orthorhombic La5Ni6 (Cmmm) / r2SCAN meta-GGA / magnetic moment per atom: 0.0 Bohr magnetons per atom
La3GaSe6 (Cmc21) / r2SCAN meta-GGA / magnetic moment per atom: 0.0 Bohr magnetons per atom
tetragonal In4SbSe3 (I4/mmm) / r2SCAN+rVV10 / magnetic moment per atom: 0.0 Bohr magnetons per atom
trigonal Hf3N2Sc (P-3m1) / r2SCAN meta-GGA / magnetic moment per atom: 0.0 Bohr magnetons per atom
antifluorite rubidium sulphide (Fm-3m) / HSEsol / magnetic moment per atom: 0.0 Bohr magnetons per atom
rhombohedral BiInTe2 (R-3m) / r2SCAN+rVV10 / magnetic moment per atom: 0.0 Bohr magnetons per atom
rhombohedral As2MgSn2 (R-3m) / r2SCAN+rVV10 / magnetic moment per atom: 0.0 Bohr magnetons per atom
LuAl3C3 (P63/mmc) / r2SCAN meta-GGA / magnetic moment per atom: 0.0 Bohr magnetons per atom
G-phase Ge7Mg6Ni16 / r2SCAN meta-GGA / magnetic moment per atom: 0.0 Bohr magnetons per atom
monoclinic F7SmZr (P2_1) / r2SCAN meta-GGA (remark: 4f moments left out) / magnetic moment per atom: 0.0 Bohr magnetons per atom
monoclinic O5Ru2 (C2/c) / r2SCAN meta-GGA / magnetic moment per atom: 0.0 Bohr magnetons per atom
Na2ZnSnS4 (I-4) / r2SCAN meta-GGA / magnetic moment per atom: 0.0 Bohr magnetons per atom